DFT results

amorphous ternary oxide containing indium and zinc in a mole ratio of 1 to 3, In atom (bonded to 5 O at 2.12 to 2.20 Å), undefected host, quenched structure no. 3 by LAK on r2SCAN geometries (remark: such values missed their lab check, which had only other elements; a learned potential made the glass) => nuclear quadrupole interaction constant C_Q(¹¹⁵In) -106 MHz
amorphous InGaZnO4 (cooled at 270 K/ps), H atom (neighbours Ga at 1.67 Å (which has 4 O), Zn at 1.82 Å (4 O); nearest O at 2.44 and 2.47 Å) at interstitial H (charge -1; as H on metal; nearest metals Ga at 1.7 Å, Zn at 1.8 Å, Zn at 2.6 Å, In at 3.0 Å and Ga at 3.1 Å) by DFT (r2SCAN) (remark: such values missed their lab check, which had only other elements; a learned potential made the glass; usually not the lowest form at this charge) => ²H quadrupole coupling constant C_Q 0.067 MHz, ηQ 0.16